Computed values

When the reaction C2H5* + H2 → C2H6 + H* at a full inhibitor layer of iodoethane (bound by EtI → C2H5* + I*; 2.6 per nm²) on bare Mo(110) (1.54 nm² cell, gas at 10 Pa) is calculated with transition-state theory on r2SCAN+rVV10 (remark: this method missed its lab check on layers' densities and losses), the Arrhenius activation energy for desorption of the gaseous product at 250 °C is 0.22 eV, the base-10 logarithm of the Arrhenius A factor for release of the gaseous product from the surface, in s⁻¹, at 250 °C is 13.6 and the base-10 logarithm of the product desorption rate constant in s⁻¹ at 250 °C is 11.4.
When the reaction Mo(NMe2)4 → C8H23MoN4* + H* (by C-H scission; Mo(NMe2)4 = tetrakis(dimethylamido)molybdenum) at a full inhibitor layer of aniline (bound by aniline → C6H6N* + ½ H2; 2.7 per nm²), less one molecule per cell, on clean (110) facet of W (1.48 nm² cell) is calculated with r2SCAN+rVV10 (remark: an unconfirmed saddle), the Bader charge on the reacting W atom in the transition state is 0.21 e, the Bader charge on the reacting C atom in the transition state is 0.17 e and the Bader charge on the reacting H atom in the transition state is -0.18 e.
We ran r2SCAN+rVV10 on H2O adsorbed on a full inhibitor layer of CF3COOH (bound by CF3COOH → C2O2F3* + ½ H2; 6.3 per nm²) on clean (0001) facet of Ru (1.57 nm² cell) and found that its shortest O–Ru distance between the molecule and the surface (O in the molecule, Ru in the surface) is 2.14 Å, its shortest H–O distance between the molecule and the surface (H in the molecule, O in the surface) is 1.74 Å and its net Bader charge on the adsorbed molecule is 0.12 e.
When the reaction [C3H3N2]H* + Hf(NMe2)4 → [C3H3N2]Hf(NMe2)3* + HNMe2 (Hf(NMe2)4 = tetrakis(dimethylamido)hafnium) at a full inhibitor layer of imidazole (bound by imidazole + OH* → C3H3N2* + H2O; 3.3 per nm²), less one molecule per cell, on a-HfO2 slab with 6.7 surface OH per nm² (1.19 nm² cell) is calculated with r2SCAN+rVV10 (remark: an unconfirmed saddle; one patch of a glass that a learned potential made; other bonds change too), the smaller reactive H-N separation at the transition state is 1.16 Å, the transition-state H-N distance of the reacting pairs, longer of the two is 1.48 Å, the smaller reactive Hf-N separation at the transition state is 2.22 Å and the transition-state Hf-N distance of the reacting pairs, longer of the two is 3.67 Å.
When the reaction O-[C3H9Si]* + CoCp(CO)2 → O-Co(CO)2* + [C3H9Si]C5H5 (CoCp(CO)2 = dicarbonyl(cyclopentadienyl)cobalt) at a full inhibitor layer of (dimethylamino)trimethylsilane (bound by SiMe3(NMe2) + H* → SiC3H9* + C2H7N; 2.8 per nm²), less one molecule per cell, on a-SiO2 slab with 4.1 surface OH per nm² (1.45 nm² cell) is calculated with HSE06-D3(BJ)//r2SCAN+rVV10 (remark: not checked against measurements; from a constrained structure, not a true saddle; one patch of a glass that a learned potential made; the slab has a lower form), the saddle-point energy relative to the isolated reactants is 3.76 eV and the activation barrier from the adsorbed state is 4.43 eV.
We ran transition-state theory on rev-vdW-DF2//r2SCAN+rVV10 on the reaction Mo(NMe2)4 → C8H23MoN4* + H* (by C-H scission; Mo(NMe2)4 = tetrakis(dimethylamido)molybdenum) on amorphous RuO2 film on Ru(0001) bearing 3.8 OH/nm² (model of the native oxide on Ru) (1.57 nm² cell, gas at 10 Pa) (remark: this method missed its lab check on sticking probabilities; includes a change of the surface's moments; includes a rearrangement of the surface; its electronic state is in doubt; one patch of a glass that a learned potential made; with estimated vibrations) and found that its log10 of the surface reaction rate constant relative to the adsorbed state, k in s⁻¹, T = 250 °C is 4.8.
When the reaction MoO2Cl2 → MoO2Cl* + Cl* at a full inhibitor layer of benzaldehyde (bound by benzaldehyde → benzaldehyde*; 2.2 per nm²) on clean TiN(100) (1.78 nm² cell, gas at 10 Pa) is calculated with transition-state theory on rev-vdW-DF2//r2SCAN+rVV10 (remark: not checked against measurements; from a constrained structure, not a true saddle; its electronic state is in doubt; other bonds change too; the inhibitors move aside, over an unknown barrier; with estimated vibrations), the log10 of the net turnover frequency in s⁻¹ at 250 °C, neglecting competing reactions is 4.2, the log10 of the net turnover frequency in s⁻¹ at 400 °C, neglecting competing reactions is 4.2 and the log10 of the net turnover frequency in s⁻¹ at 550 °C, neglecting competing reactions is 4.1.
We ran transition-state theory on HSE06-D3(BJ)//r2SCAN+rVV10 on the reaction Ge-H* + Si2H6 → Ge-SiH3* + SiH4 on H-terminated Ge(100)-(2×1), one H per surface dimer atom (1.28 nm² cell, gas at 10 Pa) (remark: r2SCAN+rVV10 missed its lab check on sticking probabilities; other bonds change too; with estimated vibrations) and found that its log10 of the surface reaction rate constant relative to the adsorbed state, k in s⁻¹, T = 250 °C is -6.7.
We ran transition-state theory on HSE06-D3(BJ)//r2SCAN+rVV10 on the reaction Ru(chd)(CO)2* + H2 → Ru(chd)(CO)2(H2) (which leaves the surface) on amorphous Al2O3 with 7.2 OH per nm², carrying the product of Ru(chd)(CO)3 → Ru(chd)(CO)2* + CO (1.11 nm² cell, gas at 10 Pa) (remark: not checked against measurements; one patch of a glass that a learned potential made; the saddle may be that of another motion; the slab has a lower form) and found that its activation energy for reaction out of the adsorbed state from the Arrhenius equation at 250 °C is 0.71 eV, its log10 of the surface reaction rate constant relative to the adsorbed state, k in s⁻¹, T = 250 °C is 5.6, its log10 of the back-reaction rate constant in s⁻¹ at 250 °C is 7.2 and its log10 of the reactive sticking coefficient at 250 °C is -7.3.
When the reaction Mo(NMe2)3* + H2 → MoH(NMe2)2* + HNMe2 (with further changes of bonds) on hydroxylated monoclinic ZrO2(-111), with 4.5 bridging OH per nm², carrying the product of O-H* + Mo(NMe2)4 → O-Mo(NMe2)3* + HNMe2 (1.33 nm² cell, gas at 10 Pa) is calculated with transition-state theory on rev-vdW-DF2//r2SCAN+rVV10 (remark: not checked against measurements; a barrierless path may exist; a structure isn't fully relaxed; the precursor's own reaction is doubtful), the log10 of the back-reaction rate constant in s⁻¹ at 250 °C is 8.1.
When the reaction [C4H9O3P]H* + MoCl5 → [C4H9O3P]MoCl4* + HCl at a full inhibitor layer of butylphosphonic acid (bound by BuPO3H2 + OH* → PC4H10O3* + H2O; 3.4 per nm²), less one molecule per cell, on amorphous MoO3 with 4.1 OH per nm² (a model of molybdenum's native oxide) (1.46 nm² cell) is calculated with optB88-vdW//r2SCAN+rVV10 (remark: not checked against measurements; a chelated product may be lower; one patch of a glass that a learned potential made; the reference layer relaxed to a lower form), the reaction energy between isolated reactants and isolated products is 0.16 eV.
When dicarbonyl(cyclopentadienyl)cobalt adsorbed on a full inhibitor layer of acetic acid (bound by AcOH → C2H3O2* + ½ H2; 6.7 per nm²), less one molecule per cell, on clean (111) facet of Cu (1.48 nm² cell) is calculated with transition-state theory on r2SCAN+rVV10 (remark: not checked against measurements; with estimated vibrations), the Arrhenius desorption activation energy of the intact molecule at 250 °C is 0.58 eV, the log10 of the pre-exponential factor for molecular desorption in s⁻¹ at 250 °C is 17.2, the lg(k_des/s⁻¹), molecular desorption, T = 150 °C is 10.2, the lg(k_des/s⁻¹), molecular desorption, T = 250 °C is 11.6 and the lg(k_des/s⁻¹), molecular desorption, T = 350 °C is 12.5.
When MoCl5 adsorbed on a full inhibitor layer of ethanol (bound by EtOH → C2H5O* + ½ H2; 5.4 per nm²), less one molecule per cell, on clean (0001) facet of Co (1.47 nm² cell) is calculated with r2SCAN+rVV10 (remark: the reference layer relaxed to a lower form), the shortest Cl–Co distance between the molecule and the surface (Cl in the molecule, Co in the surface) is 2.34 Å, the shortest Mo–Co distance between the molecule and the surface (Mo in the molecule, Co in the surface) is 2.42 Å, the height of the precursor Mo atom above the topmost heavy atom of the undisturbed layer is -1.6 Å and the net Bader charge on the adsorbed molecule is -1.69 e.
We ran transition-state theory on ωB97M-V//r2SCAN+rVV10 on the reaction Ru(C5H5)(CO)2* + H2 → RuH(C5H5)(CO)2* + H* (with that H on an atom that held the fragment, and then RuC7H6O2 leaves to the gas) on amorphous WO3 with 4.1 OH per nm² (a model of tungsten's native oxide), carrying the product of O-H* + RuCpEt(CO)2 → O-Ru(C5H5)(CO)2* + C2H6 (1.46 nm² cell, gas at 10 Pa) (remark: not checked against measurements; one patch of a glass that a learned potential made; the precursor's own reaction is doubtful) and found that its activation energy for reaction out of the adsorbed state from the Arrhenius equation at 250 °C is 1.10 eV, its log10 of the surface reaction rate constant relative to the adsorbed state, k in s⁻¹, T = 250 °C is 1.8, its log10 of the back-reaction rate constant in s⁻¹ at 250 °C is 3.3, its Arrhenius activation energy for desorption of the gaseous product at 250 °C is 0.84 eV, its base-10 logarithm of the product desorption rate constant in s⁻¹ at 250 °C is 9.9 and its log10 of the reactive sticking coefficient at 250 °C is -11.5.
When the reaction Mo(C6H6)(C6H6·H)* + H2 → Mo(C6H6·H)(H2)* + C6H6 (with the co-reactant's H-H bond parted) on β-Si3N4(0001) with 6.0 OH and 6.0 NH per nm², carrying the product of O-H* + Mo(C6H6)2 → O-Mo(C6H6)(C6H6·H)* (1.50 nm² cell, gas at 10 Pa) is calculated with transition-state theory on rev-vdW-DF2//r2SCAN+rVV10 (remark: not checked against measurements; a lower path may exist; a structure isn't fully relaxed; its electronic state is in doubt; the saddle may be that of another motion; the slab has a lower form), the activation energy for reaction out of the adsorbed state from the Arrhenius equation at 250 °C is 0.99 eV, the log10 of the surface reaction rate constant relative to the adsorbed state, k in s⁻¹, T = 250 °C is 2.7, the log10 of the back-reaction rate constant in s⁻¹ at 250 °C is 3.5 and the log10 of the reactive sticking coefficient at 250 °C is -10.2.
We ran r2SCAN+rVV10 on the reaction Mo(NtBu)2(NMe2)* + H2 → MoH(NtBu)(NHtBu)(NMe2)* on Cu2O(100) with 5.6 bridging OH per nm² (a model of copper's native oxide), carrying the product of O-H* + Mo(NtBu)2(NMe2)2 → O-Mo(NtBu)2(NMe2)* + HNMe2 (1.43 nm² cell) and found that its Bader charge on the reacting Mo atom in the transition state is 2.27 e and its Bader charge on the reacting N atom in the transition state is -1.14 e.
We ran transition-state theory on rev-vdW-DF2//r2SCAN+rVV10 on H2 adsorbed on Si(100)-(2×1), with one H on each dimer atom, carrying the product of Mo(MeCp)(CO)2(NO) → Mo(MeCp)(CO)(NO)* + CO (1.18 nm² cell, gas at 10 Pa) (remark: not checked against measurements) and found that its base-10 logarithm of the equilibrium fractional coverage of the intact adsorbate at 250 °C, without reactions is -6.9.
We ran r2SCAN+rVV10 on the reaction MoO2Br* + H2 → MoHOBr(OH)* on (0001) face of AlN with NH2 on three quarters of the surface aluminum atoms and NH3 on the remainder, after MoO2Br2 converts one N-H* site to N-MoO2Br* with loss of HBr (1.00 nm² cell) (remark: not checked against measurements; the adsorbed and transition states count from slightly different forms of the surface; the polar slab has an unscreened field; the precursor's own reaction is doubtful; the reference surface relaxed to a lower form) and found that its activation barrier from the adsorbed state is 1.53 eV.
When the reaction Si-H* + HfCp(NMe2)3 → Si-NMe2* + HfH(C5H5)(NMe2)2 (HfCp(NMe2)3 = (cyclopentadienyl)tris(dimethylamido)hafnium) on H-terminated Si0.5Ge0.5(100)-(2×1) (one H per dimer atom) (1.22 nm² cell) is calculated with r2SCAN+rVV10 (remark: not checked against measurements; one random arrangement of the alloy), the ΔEr for forming the adsorbed products from the non-interacting reactants is -0.19 eV, the reaction energy between isolated reactants and isolated products is 0.29 eV and the product desorption energy is 0.49 eV.
We ran r2SCAN+rVV10 on the reaction Ru(tmm)(CO)3 → RuC7H6O3* (in which the surface's O-H bond parts; Ru(tmm)(CO)3 = tricarbonyl(trimethylenemethane)ruthenium) at a full inhibitor layer of aniline (bound by aniline + OH* → C6H6N* + H2O; 3.3 per nm²), less one molecule per cell, on OH-terminated hexagonal La2O3(0001) at a coverage of 10.0 OH nm⁻² (1.20 nm² cell) (remark: not checked against measurements; other bonds change too; the slab has a lower form; the surface has many forms, and lower ones may exist) and found that its ΔEr for forming the adsorbed products from the non-interacting reactants is -0.67 eV.